First-principles data

Crystal  Symmetry  System  Theory  Result  lab value
ZrSiO4  #65  -  DFT-PBE  lowest Γ-point phonon frequency excluding acoustic modes (imaginary reported as negative) 144.4 1/cm; average ε∞ 4.570; long-wavelength refractive index n∞ averaged over polarisation directions 2.138  ZrSiO4 (phase not stated): electronic permittivity = 3.8 (from refractive index squared); ZrSiO4 (zircon, I41/amd): refractive index = 1.923 (white light)
LiMg  #187  -  CHGNet 0.3.0 (machine-learned potential)  lowest Γ-point phonon frequency excluding acoustic modes (imaginary reported as negative) 126.5 1/cm  -
TiSiC2  P63mc  -  DFT-PBE  lowest Γ-point phonon frequency excluding acoustic modes (imaginary reported as negative) 80.92 1/cm  -
V2H  C222  -  DFT-PBE  lowest Γ-point phonon frequency excluding acoustic modes (imaginary reported as negative) 202.9 1/cm  -
LiHTaNbO6  R3  -  MACE-MPA-0 (machine-learned potential)  lowest Γ-point phonon frequency excluding acoustic modes (imaginary reported as negative) -1441 1/cm  -
GeSi5N8  Pm  -3.6% biaxial strain in the (100) plane, other dimensions held  DFT-r2SCAN  lowest Γ-point phonon frequency excluding acoustic modes (imaginary reported as negative) 144.0 1/cm; average ε∞ 4.032; long-wavelength refractive index n∞ averaged over polarisation directions 2.008  -
InLiO  #123  biaxially strained by +3% in the (110) plane  PET-OMAD-S (machine-learned potential)  lowest Γ-point phonon frequency excluding acoustic modes (imaginary reported as negative) 135.5 1/cm  -
SrMg2F6  P-3m1  -  DFT-PBEsol  lowest Γ-point phonon frequency excluding acoustic modes (imaginary reported as negative) 32.09 1/cm; average ε∞ 2.255; long-wavelength refractive index n∞ averaged over polarisation directions 1.502; birefringence n∥ − n⊥ relative to the optic axis 0.000  -
ZnScAlO4  R3m  -  DFT-PBEsol  lowest Γ-point phonon frequency excluding acoustic modes (imaginary reported as negative) 94.16 1/cm  -
MgHg2PAs  P3m1  -  DFT-PBEsol  lowest Γ-point phonon frequency excluding acoustic modes (imaginary reported as negative) 32.56 1/cm  -
H4MgZnO4  #12  -  r2SCAN+D3(BJ)  lowest Γ-point phonon frequency excluding acoustic modes (imaginary reported as negative) 151.1 1/cm  -
SnSi4C5  #160  -  PET-MAD-S 1.6+D3(BJ) (machine-learned potential)  lowest Γ-point phonon frequency excluding acoustic modes (imaginary reported as negative) 102.6 1/cm  -
V2CN  #123  biaxially strained by -2.4% in the (110) plane  PET-OMat-S (machine-learned potential)  lowest Γ-point phonon frequency excluding acoustic modes (imaginary reported as negative) -71.85 1/cm  -
ε-InSe  -  (0001) plane strained biaxially by +3%, remaining dimensions unchanged  PET-OMAD-S+D3(BJ) (machine-learned potential)  lowest Γ-point phonon frequency excluding acoustic modes (imaginary reported as negative) 19.64 1/cm  -
beta-MoSi2  P6222  +2.4% biaxial strain in the (0001) plane  PET-OMAD-S (machine-learned potential)  lowest Γ-point phonon frequency excluding acoustic modes (imaginary reported as negative) 178.3 1/cm  -
Ca3Ag3PBi2  P-6  -  DFT-PBEsol  lowest Γ-point phonon frequency excluding acoustic modes (imaginary reported as negative) 50.52 1/cm  -
Ga2O3  R3m  -  SevenNet-l3i5+D3(BJ) (machine-learned potential)  lowest Γ-point phonon frequency excluding acoustic modes (imaginary reported as negative) 121.2 1/cm  -
hcp Y  P63/mmc  -  PET-OMat-S (machine-learned potential)  lowest Γ-point phonon frequency excluding acoustic modes (imaginary reported as negative) 77.23 1/cm  -
TaN  P63/mmc  -4.5% biaxial strain in the (0001) plane, other dimensions held  optB88-vdW  lowest Γ-point phonon frequency excluding acoustic modes (imaginary reported as negative) 161.3 1/cm  -
B2 RuAl  #221  biaxially strained by +2% in the (111) plane  DFT-PBEsol  lowest Γ-point phonon frequency excluding acoustic modes (imaginary reported as negative) 289.4 1/cm  -
CuRhAl  #47  -  SevenNet-0 (machine-learned potential)  lowest Γ-point phonon frequency excluding acoustic modes (imaginary reported as negative) 38.49 1/cm  -
CdZnSe2  P3m1  -  PET-OMAD-S+D3(BJ) (machine-learned potential)  lowest Γ-point phonon frequency excluding acoustic modes (imaginary reported as negative) 36.98 1/cm  -
Se  P3121  +2.4% biaxial strain in the (0001) plane, other dimensions held  PBE+D3(BJ)  lowest Γ-point phonon frequency excluding acoustic modes (imaginary reported as negative) 117.7 1/cm  -
InGa3O6  #146  -  DFT-PBE  lowest Γ-point phonon frequency excluding acoustic modes (imaginary reported as negative) 131.6 1/cm  -